According to PBEsol ΔSCF on r2SCAN+rVV10 geometries, a C atom (bonded to 3 H and Al; one of 2 alike) of intact adsorbed AlMe2Cl on dried amorphous SiO2, with strained, exposed Si and 1.4 free OH per nm² (coverage 0.69 per nm²) (remark: not checked against measurements; one small patch, and a learned potential made the glass; the surface is metastable, as it has a lower form; at best metastable, as a reacted form is lower) has a C 1s core-electron binding energy shift (ΔCEBE) relative to C attached to 3 H and Al in an isolated (CH3)2AlCl molecule of -0.53 eV.